## Fe3CoSi4(10-11) (R3, rhombohedral), top layer Fe, then Si and FeSi and, on the other side, top layer Fe, then Si and CoSi
r²SCAN results
mean E_surf: 2.15 J/m2
mean tensile surface stress τ (in-plane average): 1.6 N/m

## orthorhombic Sr2Si (Pnma), (101) surface, ending in Sr over Si and, on the other side, ending in Sr over SrSi
r²SCAN results
mean E_surf: 0.74 J/m2
mean tensile surface stress τ (in-plane average): 0.5 N/m